DFT results

Sr₂RuPtIn₄ in Amm2
functional: DFT (r2SCAN)
Fermi-level DOS projected onto Sr 4d orbitals (per eV per Sr atom): 0.35
Fermi-level DOS projected onto Ru 4d orbitals (per eV per Ru atom): 1.24
Fermi-level DOS projected onto Pt 5d orbitals (per eV per Pt atom): 0.15
Fermi-level DOS projected onto In 5s orbitals (per eV per In atom): 0.053
Fermi-level DOS projected onto In 5p orbitals (per eV per In atom): 0.46